Calculated properties

1. otherwise H-covered Si(110), reaction SiH4(g) → SiH3* + H* (dissociative adsorption) at two top atoms that surface each other across a trough (bare Si and bare Si), 1.25 nm² cell: r2SCAN+rVV10 Si-Si internuclear distance across the new bond in the optimized product structure 2.36 Å, H-Si bond length of the newly formed bond in the product 1.49 Å
2. 4H-SiC(0001):H, reaction SiHCl(g) + H* → SiH2Cl* (insertion in a surface bond) at a surface Si atom, periodic surface cell, 0.98 nm²: r2SCAN+rVV10 Si-Si internuclear distance across the new bond in the optimized product structure 2.42 Å, Si-H bond length of the newly formed bond in the product 1.48 Å